{"compound": "Pm-3m MgAu(110) on R-3c AlF3(01-12)", "method": "r²SCAN+rVV10", "remark": "this method failed a lab check: work of separation", "work of separation W_sep [J/m^2]": 0.82}
{"compound": "NbN/H-terminated diamond(100) Schottky contact", "method": "r²SCAN with HSE06 band edges", "remark": "this method failed its lab check", "electron barrier height [eV]": 4.11, "hole barrier height [eV]": 1.18}
{"compound": "VNi2Ga on N-terminated diamond(001)", "method": "r²SCAN", "interface energy [J/m^2]": 2.93}
{"compound": "RuAl(110)/Zr-terminated orthorhombic perovskite-structured SrZrO3(101)", "method": "r²SCAN+rVV10", "remark": "this method failed a lab check: a work of adhesion's change between two substrates", "work of separation W_sep [J/m^2]": 1.66, "adhesion work (no more than twice the surface energy of the metal) [J/m^2]": 1.66, "angle of contact [degrees]": 113}
{"compound": "MoNb on amorphous HfO2", "method": "r²SCAN", "remark": "a learned potential made the glass", "work function Φ of the detached electrode [eV]": 3.951, "work of separation W_sep without relaxation [J/m^2]": 2.819}
{"compound": "TiN(001)/X2 oxyorthosilicate-structured Y2SiO5(001)", "method": "r²SCAN+rVV10 with HSE06 band edges", "electron barrier height [eV]": 2.25}
{"compound": "CrB-type NiB(010) on InSe(0001) [P63/mmc]", "method": "r²SCAN+rVV10", "remark": "this method failed a lab check: work of separation", "work of separation W_sep [J/m^2]": 0.39}
{"compound": "bcc Ta(110) on tetragonal ZnSnP2(110)", "method": "r²SCAN+rVV10", "smallest cross-interface atomic separation [angstrom]": 2.41, "interface dipole Δ [eV]": 0.06}
{"compound": "crystalline Pt3Ir gate electrode on a-Al2O3, with 7 O/nm² at the interface", "method": "r²SCAN", "remark": "a learned potential made the glass", "work function Φ of the detached electrode [eV]": 6.513, "work of separation W_sep without relaxation [J/m^2]": 1.457}
{"compound": "monoclinic Nb2O5(100) on cubic SrCl2(111)", "method": "r²SCAN+rVV10", "work of separation W_sep [J/m^2]": 0.51, "smallest cross-interface atomic separation [angstrom]": 2.68, "interface dipole Δ [eV]": 0.06}
{"compound": "hexagonal perovskite Ba5Ta4O15(0001) on hexagonal ScAl3C3(0001)", "method": "r²SCAN+rVV10", "work of separation W_sep [J/m^2]": 1.72, "smallest cross-interface atomic separation [angstrom]": 2.08, "interface dipole Δ [eV]": -0.35}
{"compound": "monolayer MoSSe stacked on monolayer GaGeTe", "method": "HSE06 with r²SCAN's spin-orbit shift", "calculated band gap Eg of the bottom layer [eV]": 1.585, "calculated band gap Eg of the top layer [eV]": 1.938}
{"compound": "crystalline Hf3WN4 gate electrode on a-HfO2, with 4.5 O/nm² at the interface", "method": "r²SCAN with HSE06 band edges", "remark": "a learned potential made the glass; doubtful", "hole barrier height [eV]": 3.769}
{"compound": "P21/m TiS3(001) on R32 Ga7Te10(01-12)", "method": "r²SCAN+rVV10", "work of separation W_sep [J/m^2]": 0.33, "smallest cross-interface atomic separation [angstrom]": 2.40, "interface dipole Δ [eV]": 0.74}
{"compound": "cubic SnF3(111) on cubic Mg2Sn(111)", "method": "r²SCAN+rVV10", "work of separation W_sep [J/m^2]": 1.12, "smallest cross-interface atomic separation [angstrom]": 1.93, "interface dipole Δ [eV]": 0.03}
{"compound": "Pt3Sn(111)/Al2O3(0001) (corundum type)", "method": "r²SCAN+rVV10", "equilibrium interfacial distance d0 [angstrom]": 2.29}
{"compound": "Fd-3m YIr2(110) on F-43m YNiBi(110)", "method": "r²SCAN+rVV10", "smallest cross-interface atomic separation [angstrom]": 2.32, "interface dipole Δ [eV]": 0.74}
{"compound": "rhombohedral TlErS2(0001) on cubic SiC2N4(100)", "method": "r²SCAN+rVV10", "smallest cross-interface atomic separation [angstrom]": 2.42}
{"compound": "monoclinic Zn2V2O7(110) on cubic Na2Se(111)", "method": "r²SCAN+rVV10", "work of separation W_sep [J/m^2]": 0.55, "smallest cross-interface atomic separation [angstrom]": 2.28, "interface dipole Δ [eV]": 1.39}
{"compound": "orthorhombic ZrGeTe4(010) on α-SrTa2O6(001)", "method": "r²SCAN+rVV10", "work of separation W_sep [J/m^2]": 0.39, "smallest cross-interface atomic separation [angstrom]": 2.75, "interface dipole Δ [eV]": -0.27}
{"compound": "PdCu on GaAs(110)", "method": "r²SCAN", "interface energy [J/m^2]": 0.14}
{"compound": "P6/mmm LaCu2(10-11) on Pnnm FeAs2(010)", "method": "r²SCAN+rVV10", "remark": "this method failed a lab check: work of separation", "work of separation W_sep [J/m^2]": 2.34}
{"compound": "cubic LaPb3(100) on CsCl-type NdHg(110)", "method": "r²SCAN+rVV10", "work of separation W_sep [J/m^2]": 1.61, "smallest cross-interface atomic separation [angstrom]": 3.03, "CPD [eV]": 0.61}
{"compound": "monolayer GaSe stacked on monolayer MoSe2", "method": "r²SCAN+rVV10 with HSE06 band edges", "band offset CBM(top layer) − CBM(bottom layer) [eV]": 0.465}
{"compound": "I-42d ZnGeAs2(100) on P-4m2 InGaAs2(001) [zincblende (100)], fit 3", "method": "HSE", "remark": "not checked against measurements", "band offset VBM(film) − VBM(substrate) [eV]": 0.04, "band offset CBM(film) − CBM(substrate) [eV]": 0.50}
{"compound": "β-In0.5Al0.5GaO3–β-Ga1.75In0.25O3 heterointerface on β-Ga1.75In0.25O3(001)", "method": "a dielectric-dependent hybrid + spin-orbit coupling", "remark": "this method failed a lab check: barrier for holes", "band offset VBM(first layer) − VBM(second layer) [eV]": 0.181}
{"compound": "SiO2(100) [I-42d]/rhombohedral RbSmS2(10-14) interface", "method": "r²SCAN+rVV10 with HSE06 band edges", "remark": "4f levels left out", "band offset VBM(film) − VBM(substrate) [eV]": -2.65, "band offset CBM(film) − CBM(substrate) [eV]": 2.09}
{"compound": "hexagonal C(0001) on cubic YPt3(111)", "method": "r²SCAN+rVV10", "work of separation W_sep [J/m^2]": 0.60, "smallest cross-interface atomic separation [angstrom]": 2.86, "CPD [eV]": 0.06}
{"compound": "cubic SrTiO3(110)/orthorhombic Sr3P4(010) interface", "method": "r²SCAN+rVV10 with HSE06 band edges", "band offset VBM(film) − VBM(substrate) [eV]": -2.77, "band offset CBM(film) − CBM(substrate) [eV]": -0.93}
{"compound": "Pnnm RuAs2(001) on P42/nmc HfO2(101)", "method": "r²SCAN+rVV10", "work of separation W_sep [J/m^2]": 1.03, "smallest cross-interface atomic separation [angstrom]": 1.91, "interface dipole Δ [eV]": 0.73}
{"compound": "Ge–Ge0.75Si0.25 heterointerface on Si0.5Ge0.5(001)", "method": "HSE06 + spin-orbit coupling", "band offset CBM(second layer) − CBM(first layer) [eV]": -0.090, "band offset VBM(first layer) − VBM(second layer) [eV]": 0.257, "calculated band gap Eg of the first layer [eV]": 0.681, "calculated band gap Eg of the second layer [eV]": 0.848}
{"compound": "rhombohedral Bi4Se3(0001) on rhombohedral Ni3Se2(01-12)", "method": "r²SCAN+rVV10", "work of separation W_sep [J/m^2]": 0.30, "smallest cross-interface atomic separation [angstrom]": 2.83, "CPD [eV]": -0.70}